a-In–Ga–Zn–O with cation ratio In:Ga:Zn = 5:1:3, In atom (bonded to 5 O; 2.78 Å from the defect) at an O vacancy (charge +2; the missing O was bonded to 3 In and 1 Zn; nearest metals Zn at 2.1 Å, In at 2.5 Å, In at 2.6 Å, In at 2.8 Å and Zn at 3.1 Å)
functional: HSE06 on r²SCAN geometries
remark: such values missed their lab check, which had only other elements; a learned potential made the glass; includes a lasting rearrangement of the glass
¹¹⁵In quadrupolar coupling constant C_Q: -145 MHz

a-In–Ga–Zn–O with cation ratio In:Ga:Zn = 4:1:1, In atom (neighbours O at 2.04, 2.04, 2.07, 2.33 and 2.48 Å; nearest metal In at 3.25 Å; 2.59 Å from the defect) at an O vacancy (charge +2; the missing O was bonded to 4 In; nearest metals In at 2.0 Å, In at 2.6 Å, In at 2.6 Å, In at 2.7 Å and In at 3.6 Å)
functional: HSE06 on r²SCAN geometries
remark: such values missed their lab check, which had only other elements; a learned potential made the glass; includes a lasting rearrangement of the glass
¹¹⁵In quadrupolar coupling constant C_Q: 336 MHz
ηQ: 0.61